PET-OMAD-S (machine-learned potential) run on MgSc2Au4In(11-20) slab in R-3m, No. 166, 7.0 Å thick film finished: surface energy = 1.1 J/m2
DFT (r2SCAN) run on NbZnGa(100) slab in P4/nmm, No. 129, 9.2 Å thick film finished: surface energy = 2.1 J/m2
r²SCAN+SOC run on Zr2S3(11-20) slab in R-3, No. 148, 6.1 Å thick film (remark: doubtful: it includes the strain energy of another functional's geometry) finished: surface energy = 0.7 J/m2
hybrid DFT (HSE06) run on Ti3Ru4Al in I4/mmm, (100) surface, 10.7 Å film (remark: doubtful: it includes the strain energy of another functional's geometry) finished: surface energy = 2.9 J/m2
SevenNet-0 (machine-learned potential) run on BaEr2NiO5(100) slab in Immm, No. 71, 3.7 Å thick film finished: surface energy = 1.0 J/m2
vdW-DF run on Mg4YPt2(001) slab in P4_2/mnm, No. 136, 8.9 Å thick film (remark: doubtful: it includes the strain energy of another functional's geometry) finished: surface energy = 1.1 J/m2
HISS run on CaPtP(11-20) slab in P-6m2, No. 187, 4.0 Å thick film (remark: doubtful: it includes the strain energy of another functional's geometry) finished: surface energy = 1.2 J/m2
DFT (PBEsol) run on Sc4RuAg3(110) slab in P4/mmm, No. 123, 9.2 Å thick film finished: surface energy = 1.4 J/m2
hybrid DFT (HSE06) run on LaPtAs(110) slab in I4_1md, No. 109, 5.9 Å thick film (remark: doubtful: it includes the strain energy of another functional's geometry) finished: surface energy = 1.0 J/m2
TM run on inverse perovskite Ba3GeO(001) slab in Pnma, No. 62, 14.9 Å thick film (remark: doubtful: it includes the strain energy of another functional's geometry) finished: surface energy = 0.6 J/m2
PET-MAD-S 1.6 (machine-learned potential) run on Sr2P in R-3m, (11-20) surface, 8.9 Å film finished: surface energy = 0.7 J/m2
DFT (PBEsol) run on MgAg2TiS4(100) slab in I-4, No. 82, 11.3 Å thick film finished: surface energy = 0.5 J/m2
SevenNet-0 (machine-learned potential) run on NbMo2Al8(100) slab in C2/m, No. 12, 4.5 Å thick film finished: surface energy = 1.6 J/m2
DFT (PBEsol) run on pseudobrookite-type Sc2TiO5(001) slab, 5.0 Å thick film finished: surface energy = 1.5 J/m2
DFT (r2SCAN) run on fluorite-type PtSn2(311) slab in Fm-3m, No. 225, 5.8 Å thick film finished: surface energy = 0.8 J/m2
DFT-LDA run on Sc2ZrIn(100) slab in I4/mmm, No. 139, 10.9 Å thick film (remark: doubtful: it includes the strain energy of another functional's geometry) finished: surface energy = 1.6 J/m2
DFT (r2SCAN) run on Ti6Sn2O(111) slab in Fm-3m, No. 225, 14.3 Å thick film finished: surface energy = 1.7 J/m2
hybrid DFT (HSE06) run on MgHf2Ir3(110) slab in P4/mmm, No. 123, 4.4 Å thick film (remark: doubtful: it includes the strain energy of another functional's geometry) finished: surface energy = 1.9 J/m2
EAM (force field) run on CoPt2Ni(110) slab in P4/mmm, No. 123, 7.5 Å thick film finished: surface energy = 2.5 J/m2
PBEsol+SOC run on NdTiGe in P4/nmm, (001) surface, 7.8 Å film (remark: doubtful: the run may have ended in a false, metastable or unconverged electronic or spin state) finished: surface energy = 0.6 J/m2
vdW-DF run on KTaO3(110) slab in C2/c, No. 15, 7.8 Å thick film (remark: doubtful: it includes the strain energy of another functional's geometry) finished: surface energy = 0.6 J/m2
MACE-MPA-0+D3(BJ) (machine-learned potential) run on Sc2InAlN4 in P4/mmm, (110) surface, 8.9 Å film finished: surface energy = 1.4 J/m2
DFT-LDA run on Ga2BN3 in Imm2, (100) surface, 8.8 Å film finished: surface energy = 1.7 J/m2
MACE-MPA-0 (machine-learned potential) run on NiBi3(010) slab in Pnma, No. 62, 8.2 Å thick film finished: surface energy = 0.4 J/m2